DFT results

* BaSrZrTaO$_{6}$ in P4/nmm, no. 129: DFT-PBEsol DOS within ~0.4 eV of E$_{F}$ 0.189 states/eV per atom, largest normal-mode wavenumber at the simulation cell's Brillouin-zone center 796.9 cm⁻¹, relative energy E$_{rel}$ (reference: F$\bar{4}$3m ordering) -3.408 meV per atom
* CaCu$_{4}$As$_{2}$ in P4$_{2}$/mnm, no. 136: OFR2 DOS within ~0.4 eV of E$_{F}$ 0.228 states/eV per atom
* FeAu$_{3}$F$_{7}$ in Cmmm, no. 65: OFR2 DOS within ~0.4 eV of E$_{F}$ 0.361 states/eV per atom, spin polarization near E$_{F}$ -15.90 %, maximum local spin moment 4.137 μ_B
* Ta$_{2}$W$_{2}$S$_{7}$Te in P3m1, no. 156: DFT (LDA) DOS within ~0.4 eV of E$_{F}$ 0.416 states/eV per atom
* MgSn$_{2}$HgSe$_{4}$ in P2/m, no. 10: DFT-PBEsol DOS within ~0.4 eV of E$_{F}$ 0.220 states/eV per atom
* Pu$_{4}$LaCo$_{3}$ in I4/mcm, no. 140: BEEF-vdW (remark: doubtful) DOS within ~0.4 eV of E$_{F}$ 2.815 states/eV per atom, spin polarization near E$_{F}$ 75.50 %, maximum local spin moment 5.451 μ_B
* NiGaSe$_{2}$ in Pmm2, no. 25: DFT-PBEsol DOS within ~0.4 eV of E$_{F}$ 0.605 states/eV per atom, relative energy E$_{rel}$ (reference: I$\bar{4}$2d ordering) -4.743 meV per atom
* TaPt$_{3}$Se$_{6}$Te$_{2}$ in P3m1, no. 156: SOGGA DOS within ~0.4 eV of E$_{F}$ 0.439 states/eV per atom
* FeIr$_{6}$Al in P4/mmm, no. 123, parallel spin alignment: DFT (r2SCAN) DOS within ~0.4 eV of E$_{F}$ 0.831 states/eV per atom, spin polarization near E$_{F}$ 8.76 %, maximum local spin moment 3.072 μ_B
* W2Au10Zn3Pd in Amm2, -1.5% biaxial strain in the (001) plane, other dimensions held: BEEF-vdW DOS within ~0.4 eV of E$_{F}$ 0.485 states/eV per atom
* Ti$_{3}$Ru$_{4}$Ni$_{2}$Al$_{3}$ in P$\bar{3}$m1, no. 164: TM (remark: doubtful: the average over energy may be far from the value at the Fermi level itself, and can even change the other way) DOS within ~0.4 eV of E$_{F}$ 0.396 states/eV per atom
* PtPd$_{2}$Mg in P4/mmm, no. 123: TM DOS within ~0.4 eV of E$_{F}$ 0.826 states/eV per atom